[r2SCAN+D3(BJ)] trigonal InGaTe2 [P3m1]: a-axis length = 4.191 Å, c-axis length = 26.09 Å
[PBE] C14 Laves phase TiFe2, Ti-site Mn, 25% Mn substitution (remark: doubtful): a-axis length = 4.742 Å, c-axis length = 7.734 Å, average of the 16 shortest interatomic distances from the doping site = 2.802 Å, relative change in volume per atom = -1.301 %